Pd randomly substituted for Mo in Mo (molybdenum) [Im3̄m] (12.0 per 100 lattice sites, atoms at rest, averaged over directions) was studied in PBEsol + Kubo-Greenwood, where its ρ0 equals 56.3 micro-ohm cm and its residual resistivity per unit defect concentration equals 4.7 μΩ cm per % of sites.

a single Cu adatom on a pseudomorphic Zn overlayer two atomic layers thick on Cu(111) was studied in transition-state theory on RPBE with r²SCAN+rVV10's prefactor (remark: not checked against measurements; the adatom is metastable, as it's lower once it enters or rearranges the surface; the added element's arrangement is assumed; only a scale, as the barrier is under 3 kT), where its Γ_hop per path in the easiest direction at 25 °C equals 4.5e+11 s⁻¹ and its Γ_hop per path in the easiest direction at 100 °C equals 6.3e+11 s⁻¹.

Within r²SCAN+rVV10 on rescaled r²SCAN geometries, chlorine in an interstitial position in Ag (elemental silver) [Fm3̄m] (most stable site, Cl next to 6 Ag, Cl taken from HCl with release of H2) (remark: not checked against measurements) is found to have a solution energy E_sol excluding zero-point energy of 3.00 eV and a solution energy E_sol with r²SCAN ZPE of 3.00 eV.

Within transition-state theory on RPBE//r²SCAN+rVV10, the reaction B(C2H5)3(g) + NH2* → NH(B(C2H5)2)* + C2H6(g) (exchange with a surface group; the two bonds swap partners) at a surface In atom on InN(0001) with H background coverage around the reaction site (H on three top atoms in four, a neighbouring In bears H, 1.30 nm² cell) (remark: not checked against measurements; the surface rearranged as it relaxed) is found to have a log10(k/s⁻¹) from an intermediate at 400 °C of 3.7, a log10(k/s⁻¹) from an intermediate at 550 °C of 5.4 and a log10(k/s⁻¹) from an intermediate at 700 °C of 6.6.

Within DFT-r2SCAN, a Si dangling bond (backed by three Si, a model of the Pb1 centre) near the interface of SiO₂ on a Si(001) substrate (0.6 Å into the Si from interface 2, total charge 0, reaction: Si-H + H2S → Si-SH + H2) (remark: one path at one site in one model; the reactants have a lower arrangement; not checked against measurements) is found to have an Ea,fwd of 1.40 eV and a ΔE = E_final − E_initial of -0.46 eV.

Within DFT-HSE06, a nitrogen dopant on an oxygen site adjacent to an aluminum dopant on a zirconium site in HfZrO₄ (hafnium zirconate) [Pc] (polar orthorhombic phase, Hf and Zr in alternate (001) planes, charge +1, spin 1/2, on the O site with 1 Hf and 2 Zr at a mean 2.11 Å, about C1 symmetry, nucleus: N with 1 O at 1.41 Å, 1 Al at 1.93 Å and 1 Hf at 2.34 Å, part of the defect and with the most spin) is found to have a nitrogen-14 hyperfine interaction tensor eigenvalue closest to zero of -7.91 MHz, an intermediate-magnitude principal value of the ¹⁴N hyperfine tensor of -9.91 MHz, a largest-magnitude principal value of the ¹⁴N hyperfine tensor of 118 MHz and a part of the ¹⁴N hyperfine constant a_iso due to core-electron spin polarization of -42.3 MHz.

An N atom (in C8H24N4Ta; bonded to 2 C and Ta; N-C 1.44 to 1.46 Å, N-Ta 2.04 Å) of reacted Ta(NMe2)5 (split into C8H24N4Ta (on Rh) and C2H6N (on Rh)) on pristine Rh(111) (coverage 1.01 per nm²) was studied in RPBE ΔSCF on r²SCAN+rVV10 geometries (remark: not checked against measurements; other products may be lower), where its core-level N 1s binding-energy shift (relative to N bonded to 2 C and Ta in gaseous Ta(NMe2)5, a mean over 5 such atoms, after adding the adsorbate-free surface's work function) equals 0.07 eV.

Sulfur in an interstitial position in WN (tungsten mononitride) [Pm3̄m] (most stable site, S takes a site of N and pushes that atom out, S next to 4 W and 8 N, host N displaced off the lattice sites) was studied in DFT-r2SCAN, where its S vibrational energy ħω (lowest of three modes, frozen host lattice) equals 19 meV, its energy quantum of the second-highest of the three localised sulfur vibrations with the host held fixed equals 63 meV and its highest S vibrational frequency ħω in the rigid-lattice approximation equals 70 meV.